crystal  symmetry  case  theory  remark  result
HfN  Fm-3m  dissolved Nb, rich limits set by the pure elements or spontaneous vacancies, ignoring other compounds  r2SCAN meta-GGA  not checked against measurements  equilibrium activation energy of diffusion as an interstitial, from its most stable site (Hf-rich) 12.06 eV; equilibrium activation energy of diffusion as an interstitial, from its most stable site (N-rich) 12.94 eV
WSi2  I4/mmm  Re impurity, Δμ_i ≤ 0 and vacancy E_f ≥ 0 as the only bounds on the rich limits, no limits from other compounds  r2SCAN meta-GGA  not checked against measurements; may not be converged with the cell's size; this route is in doubt  equilibrium activation energy of diffusion as an interstitial, from its most stable site (W-rich) 9.69 eV; equilibrium activation energy of diffusion as an interstitial, from its most stable site (Si-rich) 10.62 eV
MoP  P-6m2  Re impurity, Δμ_i ≤ 0 and vacancy E_f ≥ 0 as the only bounds on the rich limits, no limits from other compounds  PBEsol on r2SCAN geometries  not checked against measurements  equilibrium activation energy of diffusion as an interstitial, from its most stable site (Mo-rich) 7.47 eV; equilibrium activation energy of diffusion as an interstitial, from its most stable site (P-rich) 9.00 eV
VN  P-6m2  Cr impurity, Δμ_i ≤ 0 and vacancy E_f ≥ 0 as the only bounds on the rich limits, no limits from other compounds  r2SCAN meta-GGA  not checked against measurements  equilibrium activation energy of diffusion as an interstitial, from its most stable site (V-rich) 8.73 eV; equilibrium activation energy of diffusion as an interstitial, from its most stable site (N-rich) 11.44 eV